Relaxed structures from a DFT study of a Si dangling bond (backed by three N) near the interface of Si3N4 on GaN(1-100)

They can include metastable forms and reference structures, such as a clean host or a free molecule. Learned potentials proposed many of the starting structures, and made any amorphous part.

A periodic cell (Ga160H35N300Si100, charge +1), relaxed in HSE06:
595
Lattice="12.7344 10.3688 0 -12.7344 10.3688 0 -0.7444 -0.0573 24.4299" pbc="T T T"
H 7.735 9.907 0.024
Ga -1.773 2.45 0.538
N 4.57 4.477 0.519
Ga -8.04 12.793 0.46
Ga -1.786 12.808 0.529
Ga 4.699 12.79 0.465
Ga -4.942 12.959 0.465
Ga 7.802 12.964 0.458
N 4.577 14.836 0.525
N 1.332 4.575 0.648
N -11.291 9.632 0.598
N 1.448 9.604 0.601
Ga 1.476 12.893 0.649
Ga 1.488 2.531 0.654
N -1.878 4.461 0.73
N -5.025 4.61 0.687
N -1.878 9.691 0.683
N 10.869 9.7 0.714
N 1.304 14.946 0.694
N -5.029 14.971 0.724
N -7.988 9.691 0.846
N -1.896 14.831 0.753
Ga -1.882 7.725 0.919
Ga 1.305 7.688 0.905
Ga -8.165 7.751 0.919
N 4.748 9.692 0.868
Ga 1.293 18.072 0.902
Ga -5.007 7.713 0.955
Ga 7.729 7.718 1.037
Ga 4.568 7.758 0.972
N -4.955 9.653 0.973
N 7.784 9.656 1.009
Ga -1.882 18.102 0.952
Ga -0.179 10.332 1.508
Ga 12.566 10.345 1.531
N -3.386 12.318 1.542
N -0.18 12.288 1.548
N 9.355 12.324 1.544
N -0.167 1.929 1.553
Ga 2.967 5.134 1.575
Ga -9.688 10.343 1.635
Ga 3.037 10.341 1.638
N -9.626 12.303 1.603
N 3.103 12.299 1.593
N -6.472 12.361 1.586
N 6.269 12.362 1.583
Ga 2.964 15.508 1.573
Ga -3.433 5.139 1.725
Ga -0.257 5.141 1.663
Ga 6.113 5.128 1.701
Ga -3.368 10.378 1.731
Ga -0.276 15.519 1.696
Ga 6.122 15.498 1.681
N 2.927 17.461 1.742
N -6.618 7.064 1.83
N -0.296 7.1 1.827
N 2.925 7.083 1.764
Ga -6.504 10.422 1.79
Ga 6.231 10.429 1.811
Ga 9.374 10.388 1.754
Ga -3.438 15.505 1.758
N -3.435 7.077 1.866
N 6.113 7.062 1.873
N -3.423 17.444 1.906
N -0.296 17.479 1.851
Ga -0.198 2.545 3.435
Ga 3.031 2.559 3.449
N 2.979 4.514 3.438
N -0.198 9.717 3.411
Ga -3.387 12.921 3.449
Ga -0.205 12.909 3.431
Ga 3.028 12.93 3.443
Ga 9.349 12.93 3.448
N 2.979 14.885 3.435
N -0.194 20.091 3.426
N -3.417 4.5 3.535
N -0.227 4.497 3.491
N -9.749 9.7 3.468
N -3.371 9.714 3.547
N 2.984 9.7 3.472
Ga -6.545 12.937 3.463
Ga 6.191 12.944 3.461
N -6.601 14.876 3.519
N -0.234 14.862 3.511
N 6.138 14.881 3.505
Ga 2.943 7.736 3.579
Ga -6.596 7.75 3.614
Ga -3.413 7.75 3.639
Ga -0.245 7.756 3.605
N -6.56 9.714 3.582
N 6.174 9.716 3.599
N 9.368 9.717 3.566
N -3.419 14.861 3.559
Ga -0.24 18.131 3.625
Ga 2.949 18.104 3.564
Ga 6.135 7.753 3.651
Ga 9.33 7.754 3.673
N -1.785 1.93 4.389
N 1.409 1.933 4.371
Ga -1.811 5.143 4.448
Ga 1.378 5.14 4.401
Ga 4.539 5.153 4.436
Ga -11.345 10.349 4.385
Ga -8.174 10.347 4.44
Ga -1.763 10.344 4.417
Ga 1.381 10.347 4.379
Ga 4.556 10.351 4.447
Ga 10.977 10.35 4.431
N -8.136 12.299 4.413
N -4.965 12.299 4.413
N -1.788 12.293 4.389
N 1.407 12.301 4.365
N 4.597 12.302 4.408
N 7.771 12.304 4.412
Ga 1.381 15.509 4.404
Ga 4.544 15.524 4.427
Ga -5.006 5.155 4.456
N -8.201 7.108 4.489
N -5.012 7.105 4.521
N -1.821 7.098 4.521
N 1.357 7.098 4.48
N 4.526 7.107 4.506
N 7.725 7.104 4.54
Ga -4.964 10.351 4.469
Ga 7.772 10.356 4.481
Ga -5.01 15.521 4.47
Ga -1.812 15.509 4.467
N -1.813 17.466 4.543
N 1.368 17.467 4.481
Ga 1.39 2.558 6.237
N -11.354 9.7 6.229
N 1.376 9.701 6.226
Ga 1.389 12.926 6.233
Ga -1.795 2.554 6.257
N -5.007 4.514 6.286
N -1.818 4.504 6.285
N 1.381 4.511 6.251
N 4.552 4.519 6.275
Ga -5.01 7.747 6.337
Ga -1.824 7.737 6.335
Ga 1.363 7.74 6.302
Ga -8.189 7.75 6.316
Ga 4.54 7.752 6.327
N -8.187 9.707 6.267
N -4.979 9.702 6.282
N -1.78 9.696 6.257
N 4.545 9.709 6.272
N 7.756 9.703 6.292
N 10.957 9.698 6.267
Ga -8.159 12.936 6.264
Ga -4.981 12.932 6.272
Ga -1.795 12.919 6.257
Ga 4.575 12.939 6.261
Ga 7.754 12.936 6.271
N -5.009 14.88 6.297
N -1.817 14.869 6.299
N 1.385 14.879 6.252
N 4.556 14.89 6.268
Ga 1.371 18.109 6.304
Ga 7.727 7.748 6.354
Ga -1.818 18.107 6.353
N -0.195 1.917 7.187
Ga -3.418 5.139 7.219
Ga -0.215 5.133 7.192
Ga 2.963 5.152 7.204
N -6.604 7.112 7.241
N -3.424 7.093 7.239
N -0.225 7.089 7.216
N 2.948 7.106 7.223
N 6.128 7.112 7.247
Ga -12.923 10.331 7.19
Ga -9.78 10.345 7.177
Ga -3.378 10.334 7.17
Ga -0.194 10.33 7.186
Ga 2.95 10.346 7.177
Ga 9.358 10.337 7.177
Ga -6.583 10.351 7.164
Ga 6.149 10.354 7.168
N -9.759 12.301 7.186
N -6.575 12.307 7.209
N -3.385 12.289 7.193
N -0.194 12.285 7.185
N 2.976 12.302 7.183
N 6.159 12.309 7.208
N 9.35 12.291 7.193
Ga -6.596 15.525 7.224
Ga -3.418 15.507 7.227
Ga -0.209 15.501 7.196
Ga 2.968 15.521 7.203
Ga 6.141 15.527 7.219
N -3.42 17.461 7.25
N -0.215 17.457 7.222
N 2.956 17.475 7.222
Ga -3.392 2.549 9.049
Ga -0.196 2.531 9.049
N -0.217 4.483 9.03
Ga -0.25 7.721 9.039
Ga -9.782 7.752 9.045
Ga 2.945 7.753 9.044
N -9.776 9.708 9.01
N -6.586 9.721 8.975
N -3.393 9.677 8.981
N -0.187 9.678 9.023
N 2.955 9.71 9.01
N 6.146 9.722 8.978
N 9.342 9.678 8.986
Ga -9.757 12.947 9.033
Ga -3.39 12.917 9.048
Ga -0.194 12.9 9.047
Ga 2.979 12.949 9.032
N -0.211 14.852 9.033
Ga -0.239 18.09 9.045
N -0.183 20.047 9.026
N -3.445 4.497 9.059
N 2.976 4.528 9.05
Ga -3.453 7.722 9.071
Ga -6.605 7.765 9.073
Ga 6.129 7.766 9.075
Ga -6.574 12.956 9.065
Ga 6.16 12.959 9.065
N -6.594 14.9 9.062
N -3.443 14.865 9.065
N 2.982 14.898 9.051
N 6.142 14.902 9.058
Ga -3.448 18.091 9.08
Ga -1.832 5.09 9.947
N -1.85 7.044 9.936
N 1.344 7.089 9.941
Ga -4.981 10.346 9.871
Ga -1.804 10.285 9.909
Ga 7.752 10.348 9.872
Ga 10.933 10.286 9.908
Ga -8.171 10.396 9.87
Ga 4.562 10.398 9.871
Ga -1.825 15.46 9.946
N -1.841 17.413 9.939
N 1.353 17.459 9.95
N -1.791 1.873 9.972
N 1.413 1.904 9.992
Ga 1.369 5.128 9.957
Ga -5.028 5.151 10.04
Ga 4.568 5.17 10.009
N -8.202 7.125 9.984
N -5.044 7.103 10.036
N 4.528 7.123 9.978
N 7.691 7.102 10.035
Ga -11.339 10.318 9.991
Ga 1.391 10.32 9.989
N -1.789 12.241 9.968
N -4.975 12.31 9.995
N 1.415 12.275 9.991
N 7.758 12.311 9.997
N -8.185 12.356 10.006
N 4.551 12.357 10.007
Ga -5.029 15.519 10.04
Ga 1.376 15.498 9.961
Ga 4.574 15.541 10.012
N -4.984 9.681 11.638
N 7.748 9.68 11.638
N -8.128 9.775 11.644
N 4.605 9.775 11.645
Ga 1.279 7.734 11.742
N -1.797 9.584 11.691
N 10.94 9.584 11.689
Ga -1.775 2.452 11.83
Ga 1.445 2.518 11.834
N -1.851 4.394 11.753
N 1.391 4.463 11.782
Ga -1.918 7.64 11.756
Ga -8.255 7.82 11.784
Ga 4.474 7.818 11.774
Ga -1.77 12.826 11.823
Ga 1.45 12.893 11.833
N -1.841 14.768 11.751
N 1.398 14.837 11.787
Ga -1.903 18.01 11.759
Ga 1.294 18.101 11.754
N -5.086 4.543 11.906
N 4.593 4.611 11.877
Ga -5.092 7.759 11.893
Ga 7.644 7.758 11.888
N -11.308 9.689 11.855
N 1.421 9.691 11.854
Ga -8.179 13.032 11.868
Ga -4.945 12.958 11.856
Ga 4.56 13.037 11.87
Ga 7.787 12.959 11.86
N -5.086 14.912 11.906
N 4.603 14.984 11.88
Ga -6.517 10.411 12.543
Ga 6.217 10.409 12.547
N -0.318 6.956 12.622
Ga -3.386 10.141 12.623
Ga 9.35 10.142 12.615
N -6.57 12.333 12.645
N -0.304 17.331 12.638
Ga -0.251 4.955 12.7
N 2.84 7.097 12.691
Ga -12.971 10.241 12.745
Ga -0.24 10.25 12.748
N 6.164 12.329 12.65
Ga -0.245 15.333 12.706
N 2.849 17.468 12.712
N -0.11 1.845 12.753
Ga -3.417 4.95 12.793
Ga 2.928 5.161 12.754
N -3.479 6.936 12.768
Ga -9.607 10.327 12.764
Ga 3.126 10.332 12.762
N -3.361 12.101 12.79
N 9.367 12.097 12.8
N -0.107 12.228 12.751
Ga -3.41 15.325 12.783
Ga 2.938 15.535 12.758
N -3.469 17.308 12.752
N -6.741 7.37 12.937
N 5.988 7.362 12.927
Ga -6.623 5.299 13.039
Ga 6.103 5.289 13.025
N -9.714 12.291 12.977
N 3.024 12.297 12.979
H -6.578 12.509 13.649
H 6.155 12.51 13.653
N -8.901 9.164 14.143
N 3.826 9.157 14.138
H -0.778 9.889 14.142
H -0.774 20.241 14.138
Si -10.07 7.979 14.236
Si 2.648 7.976 14.207
N -3.789 9.196 14.21
N 8.955 9.193 14.197
N -0.345 4.036 14.342
Si -0.322 7.419 14.283
Si 5.438 8.538 14.338
Si -0.304 17.791 14.303
N -3.467 3.867 14.381
N 3.144 4.343 14.409
Si -3.475 7.539 14.442
Si -7.288 8.554 14.352
N -6.375 9.971 14.371
N 6.36 9.95 14.375
N -3.437 14.248 14.368
N -0.338 14.43 14.355
N 3.166 14.722 14.412
Si -3.462 17.906 14.424
Si -0.127 2.378 14.456
Si 9.561 12.548 14.522
Si -3.161 12.559 14.507
Si -0.123 12.77 14.451
N 1.036 8.443 14.599
Si -9.844 13.027 14.639
Si 2.899 13.041 14.64
N 1.051 18.82 14.623
N -1.872 7.513 14.956
N -6.745 15.351 14.982
N 6.01 15.369 14.993
N -1.864 17.876 14.955
N -1.586 1.768 15.129
N -1.576 12.153 15.123
Si -4.871 10.044 15.188
Si 7.867 10.013 15.187
N 1.382 2.147 15.394
N 0.255 6.284 15.405
N 1.383 12.549 15.385
N 0.273 16.669 15.443
Si 4.446 4.415 15.516
N -4.329 6.317 15.496
H -1.564 11.227 15.532
H 11.159 11.214 15.545
Si 4.469 14.796 15.523
N -4.325 16.679 15.452
N -4.16 11.602 15.63
N 2.842 7.128 15.663
N 5.551 7.548 15.732
N 8.564 11.567 15.654
N 2.863 17.527 15.71
Si -0.4 4.824 15.833
N -7.172 7.579 15.755
N -8.48 13.021 15.796
N 4.258 13.024 15.802
Si -3.563 15.053 15.844
Si -3.587 4.67 15.862
H -1.808 7.289 15.941
Si -0.38 15.204 15.857
H -1.814 17.643 15.938
Si -5.991 6.31 16.033
Si 6.751 6.286 15.982
Si 1.243 7.439 16.073
Si 1.26 17.83 16.107
N -1.988 4.845 16.515
N 7.693 8.992 16.533
H -5.413 13.896 16.458
H 7.298 13.867 16.453
N -1.978 15.25 16.526
H 6.727 8.689 16.623
N -5.064 9.061 16.556
Si -8.545 7.118 16.699
Si 4.156 7.093 16.653
H -6.036 8.8 16.68
N 2.147 10.501 16.842
N -4.516 3.533 16.887
N -10.53 10.497 16.927
N -4.487 13.938 16.881
N 4.204 5.366 16.997
N 4.26 15.739 16.99
Si 1.596 1.779 17.139
H 1.549 4.885 17.081
Si 1.573 12.161 17.123
H 1.567 15.233 17.113
N 0.616 4.511 17.206
N 0.631 14.861 17.232
Si 8.604 12.222 17.311
Si -4.095 12.261 17.295
Si -8.332 12.617 17.458
Si 4.406 12.617 17.461
N 0.77 8.023 17.55
H -2.859 9.805 17.599
N 0.763 18.409 17.583
H 9.848 9.709 17.734
N 6.616 6.218 17.821
Si 0.98 9.729 17.821
N -6.144 6.27 17.9
Si -11.721 9.737 17.875
N -0.733 9.946 17.939
N 3.813 8.159 17.977
Si 8.445 9.401 17.982
Si -4.233 9.488 17.96
Si 3.341 9.901 18.001
N 4.737 10.94 18.004
N -7.978 10.987 18.027
N -0.714 20.339 17.961
Si -1.896 5.338 18.121
N -8.898 8.105 18.091
Si -9.316 9.848 18.108
N -9.9 12.93 18.121
N 2.831 12.872 18.135
Si -1.914 15.745 18.134
Si 5.364 5.098 18.201
N 5.611 13.639 18.234
N -7.131 13.678 18.228
N 0.223 2.03 18.282
N -2.691 2.094 18.302
N -1.847 7.03 18.308
N 7.631 10.934 18.35
N -5.022 11.063 18.312
N 0.209 12.378 18.27
N -2.651 12.495 18.288
Si 5.368 15.454 18.253
N -1.898 17.45 18.319
Si -0.671 8.205 18.466
Si -0.69 18.605 18.48
Si -1.251 1.071 18.721
Si 0.367 3.748 18.711
Si -1.257 11.421 18.713
Si 0.345 14.082 18.729
H 2.338 16.555 18.841
N -3.419 5.128 18.978
N 8.299 8.034 19.02
N -4.29 8.088 18.964
Si -6.553 10.688 19.033
N -3.433 15.519 19
Si 6.074 10.562 19.05
N -1.174 4.217 19.236
N 2.061 9.867 19.184
N -1.182 14.622 19.238
Si -5.895 7.536 19.274
N -10.659 9.851 19.262
Si -2.788 3.52 19.421
Si -3.219 6.843 19.39
Si 6.754 7.293 19.358
N -6.701 9.047 19.417
Si -2.787 13.9 19.415
Si -3.253 17.232 19.414
Si 3.421 17.354 19.41
Si 4.125 7.674 19.586
N 5.682 8.811 19.629
N 5.013 6.106 19.694
N 4.755 16.198 19.714
Si 2.762 3.031 19.805
N 1.624 4.365 19.813
H -5.23 4.304 19.88
Si 5.793 13.098 19.898
Si -6.98 13.208 19.915
Si 2.744 13.25 19.856
N 1.561 14.541 19.912
H -5.225 14.733 19.886
N -0.132 8.367 20.064
N -0.168 18.741 20.089
H -7.377 8.969 20.171
N -1.692 10.825 20.363
N 11.069 10.865 20.383
N -8.435 13.869 20.443
Si -11.261 8.887 20.522
Si 1.496 8.938 20.479
H -10.698 11.333 20.525
N 5.964 11.475 20.515
N -6.791 11.615 20.506
N 4.314 13.604 20.493
H 5.833 8.979 20.632
N 6.971 14.146 20.574
N -5.805 14.279 20.596
N -9.925 7.803 20.811
N 2.912 7.907 20.755
H -0.64 3.332 20.939
N -10.645 12.278 20.879
N -3.311 13.208 20.93
N -3.261 2.836 20.951
N -2.757 6.897 21
N -5.875 7.247 20.996
N 2.099 12.182 20.998
H -0.686 13.749 20.97
N -2.772 17.292 21.021
Si 4.889 4.965 21.118
N 6.959 7.194 21.125
Si 4.769 15.136 21.11
H -2.042 6.194 21.203
Si -0.848 9.507 21.163
H -2.05 16.591 21.205
Si -0.847 19.908 21.174
H -5.886 6.286 21.292
Si 1.817 5.098 21.387
H 2.759 11.523 21.385
H -5.309 16.712 21.417
N -0.657 12.909 21.534
Si 1.747 15.34 21.471
Si -2.085 1.734 21.589
N -0.613 2.57 21.608
Si -2.133 12.08 21.551
N 3.423 5.459 21.819
N -12.013 9.812 21.786
N 0.719 9.773 21.785
Si -4.725 13.631 21.885
Si 8.038 13.595 21.883
N 3.349 15.537 21.89
Si 1.017 2.366 22.124
Si 0.934 12.685 22.141
N 1.198 6.46 22.303
Si -6.864 11.41 22.305
Si 5.895 11.37 22.322
Si -2.949 7.831 22.381
Si -5.794 8.282 22.437
N 1.172 16.752 22.367
Si -2.918 18.219 22.415
H -1.116 3.934 22.457
Si 2.716 7.42 22.462
Si 6.998 8.26 22.549
N -1.747 9.061 22.524
H -1.177 14.284 22.477
Si 2.626 17.818 22.512
N -1.729 19.454 22.543
N 1.327 3.983 22.568
N -4.213 9.036 22.636
N 8.549 9.049 22.705
N -6.986 9.613 22.66
N 5.769 9.565 22.675
N 1.189 14.28 22.655
N -7.141 15.244 22.715
N 5.597 15.217 22.666
N -4.266 4.602 22.847
N -1.233 4.882 22.843
N -5.627 12.502 22.904
N 7.129 12.462 22.903
N -4.286 15 22.86
N -1.284 15.228 22.86
N -10.037 9.177 23.102
N 2.72 9.177 23.083
N -2.606 11.693 23.189
N 10.16 11.704 23.217
N -8.295 11.639 23.322
N 4.454 11.607 23.321
Si 0.39 5.229 23.378
Si 4.091 5.326 23.443
Si -2.893 10.022 23.38
Si 9.868 10.038 23.42
Si -11.487 10.111 23.367
Si 1.243 10.067 23.364
Si 0.33 15.565 23.433
Si 4.09 15.654 23.428
N 1.08 1.427 23.536
Si -5.721 5.338 23.51
Si -8.545 9.936 23.524
Si 4.196 9.909 23.549
N 1.018 11.746 23.547
Si -2.748 5.162 23.56
N -5.835 7.035 23.634
Si -2.774 15.539 23.591
Si -5.728 15.708 23.568
N -2.839 6.822 23.722
N -8.973 6.918 23.668
N 3.782 6.955 23.721
N 6.929 7.03 23.729
N -2.816 17.202 23.748
H 0.062 6.797 24.073
H 0.01 17.186 24.086
H -5.761 9.855 24.42
